Computed values

At the HSE06 hybrid DFT level, hexagonal CoNiAs (P-62m, #189) (remark: doubtful: it includes the strain energy of another functional's geometry) shows an E_form of -0.1 eV per atom.